formula & space group & case & method & result \\
\hline
Zr2SiPb & Pmn21 & -3% uniaxial strain along [010], other dimensions held & PBEsol & ⟨d$_{NN}$⟩ 2.725 angstrom; shortest center-to-vertex distance in the Si coordination polyhedron 2.688 angstrom; distance from silicon to the furthest atom in its first coordination sphere 2.803 angstrom \\
monoclinic Zr$_2$As$_3$PS$_{12}$ & Pm, monoclinic & +0.75% shear strain between [001] and [010] & PBE & ⟨d$_{NN}$⟩ 2.186 angstrom; shortest center-to-vertex distance in the Zr coordination polyhedron 2.589 angstrom; distance from zirconium to the furthest atom in its first coordination sphere 2.925 angstrom \\
rhombohedral Al$_4$PAs$_2$Sb & R3m, rhombohedral & +1% uniaxial strain along [0001], other dimensions held & PBEsol & ⟨d$_{NN}$⟩ 2.464 angstrom; shortest center-to-vertex distance in the Sb coordination polyhedron 2.584 angstrom; distance from antimony to the furthest atom in its first coordination sphere 2.670 angstrom \\
monoclinic ordered HfSe$_{1.75}$Te$_{0.25}$ & Cm, monoclinic & on the lattice of Pt4Se7Te & PBEsol & ⟨d$_{NN}$⟩ 2.590 angstrom; mean distance d$_{avg}$ of the 6 nearest atoms from the Hf site 2.616 angstrom \\
Zn2HfGeO6 & R3 & on the lattice of Zn2HfSnO6 & PBEsol & ⟨d$_{NN}$⟩ 1.983 angstrom; mean distance d$_{avg}$ of the 6 nearest atoms from the Ge site 1.956 angstrom \\
trigonal ZrMoN$_2$ & P-3m1, trigonal & +1.5% biaxial strain in the (11-20) plane, other dimensions held & PBE & ⟨d$_{NN}$⟩ 2.248 angstrom; shortest center-to-vertex distance in the Mo coordination polyhedron 2.220 angstrom; distance from molybdenum to the furthest atom in its first coordination sphere 2.224 angstrom \\
orthorhombic Ti$_2$Sn$_3$O$_{10}$ & Cmmm, orthorhombic & +4.5% shear strain between [001] and [010] & PBE & ⟨d$_{NN}$⟩ 2.000 angstrom; shortest center-to-vertex distance in the Sn coordination polyhedron 2.059 angstrom; distance from tin to the furthest atom in its first coordination sphere 2.124 angstrom \\
GeBi2S4 & R-3m & on the lattice of GeBi2Se4 & rev-vdW-DF2 & ⟨d$_{NN}$⟩ 2.707 angstrom; mean distance d$_{avg}$ of the 6 nearest atoms from the S site 2.894 angstrom \\